First-principles data

Formula & Space group & Method & Calculated widest gap in the density of states around E$_{F}$ [eV] & Calculated energy gap between occupied and unoccupied states [eV] \\
\hline
Sr$_{2}$AlO$_{3}$H & I4mm, #107 & DD-RSH-CAM & 6.906 & 6.906 \\